First-principles data

Compound, Space group, Theory, Computed least direct gap by G0W0 with spin-orbit coupling [eV], Computed excess of the least direct gap over the band gap by G0W0 with spin-orbit coupling [eV]
defect chalcopyrite zinc aluminum selenide, -, G0W0 from r2SCAN (with r2SCAN's spin-orbit coupling added), 3.80, 0.00
monoclinic InSb3Se6, P21/m, G0W0 from r2SCAN (with r2SCAN's spin-orbit coupling added), 0.71, 0.00
rhombohedral Sr2O(CN2), R-3m, G0W0 from r2SCAN (with r2SCAN's spin-orbit coupling added), 6.19, 0.33
AgMg2GaS4, I-42m, G0W0 from r2SCAN (with r2SCAN's spin-orbit coupling added), 3.80, 0.10
tetragonal potassium gold oxide KAuO, I4/mmm, G0W0 from r2SCAN (with r2SCAN's spin-orbit coupling added), 3.51, 0.29
spinel Lu2CdSe4, -, G0W0 from r2SCAN (with r2SCAN's spin-orbit coupling added), 1.88, 0.00
tetragonal LiSrAgSiS4, I-4, G0W0 from r2SCAN (with r2SCAN's spin-orbit coupling added), 3.56, 0.00
Na4WO5, P-1, G0W0 from r2SCAN (with r2SCAN's spin-orbit coupling added), 5.92, 0.00
Aurivillius-phase strontium bismuth tantalate, Cmc21, G0W0 from r2SCAN (with r2SCAN's spin-orbit coupling added), 4.21, 0.05
rhombohedral calcium tin selenide Ca3SnSe4, R-3m, G0W0 from r2SCAN (with r2SCAN's spin-orbit coupling added), 2.42, 0.00
monoclinic Zn2TeI3, P21/c, G0W0 from r2SCAN (with r2SCAN's spin-orbit coupling added), 3.28, 0.02
trigonal BiGeTe3, P-31m, G0W0 from r2SCAN (with r2SCAN's spin-orbit coupling added), 0.36, 0.00
monoclinic ordered SrSe0.25S0.75, C2/m, G0W0 from r2SCAN (with r2SCAN's spin-orbit coupling added), 4.53, 0.38
orthorhombic cadmium beryllium sulfide CdBe2S3, Fdd2, G0W0 from r2SCAN (with r2SCAN's spin-orbit coupling added), 4.56, 0.00
orthorhombic rubidium oxalate, Pbam, G0W0 from r2SCAN (with r2SCAN's spin-orbit coupling added), 6.90, 0.00
ZnAl2GeN4, Pmn21, G0W0 from r2SCAN (with r2SCAN's spin-orbit coupling added), 4.87, 0.00
hexagonal strontium beryllium oxide SrBe3O4, P-62c, G0W0 from r2SCAN (with r2SCAN's spin-orbit coupling added), 6.78, 0.00
CdAu2SiSe2S2, C2, G0W0 from r2SCAN (with r2SCAN's spin-orbit coupling added), 3.21, 0.42
tetragonal ordered Ga0.5Al0.5Sb, I-42d, G0W0 from r2SCAN (with r2SCAN's spin-orbit coupling added), 1.36, 0.06
tetragonal mercury beryllium sulfide HgBeS2, I-42d, G0W0 from r2SCAN (with r2SCAN's spin-orbit coupling added), 2.78, 0.00
monoclinic Sr3B2S6, C2/c, G0W0 from r2SCAN (with r2SCAN's spin-orbit coupling added), 4.22, 0.02
trigonal rubidium platinum carbide Rb2PtC2, P-3m1, G0W0 from r2SCAN (with r2SCAN's spin-orbit coupling added), 1.88, 0.00
monoclinic AgGaTeS, Cc, G0W0 from r2SCAN (with r2SCAN's spin-orbit coupling added), 1.65, 0.00
cubic ordered AlSb0.25As0.75, P-43m, G0W0 from r2SCAN (with r2SCAN's spin-orbit coupling added), 1.57, 0.00
tetragonal ordered CdGe0.5Si0.5P2, I-4, G0W0 from r2SCAN (with r2SCAN's spin-orbit coupling added), 2.20, 0.05
B1 barium oxide, -, G0W0 from r2SCAN (with r2SCAN's spin-orbit coupling added), 3.81, 0.00
rhombohedral ordered Mg0.8Zn0.2Se, R3m, G0W0 from r2SCAN (with r2SCAN's spin-orbit coupling added), 3.52, 0.00
tetragonal ordered CdTe0.2S0.8, I-4m2, G0W0 from r2SCAN (with r2SCAN's spin-orbit coupling added), 1.53, 0.00
In4SnSe8, I-4, G0W0 from r2SCAN (with r2SCAN's spin-orbit coupling added), 1.79, 0.00
NaCl-type cesium iodide, -, G0W0 from r2SCAN (with r2SCAN's spin-orbit coupling added), 6.20, 0.00
Cd4Te6O13Cl6, P-1, G0W0 from r2SCAN (with r2SCAN's spin-orbit coupling added), 5.22, 0.07
trigonal Cd3Te2S, P3m1, G0W0 from r2SCAN (with r2SCAN's spin-orbit coupling added), 0.97, 0.00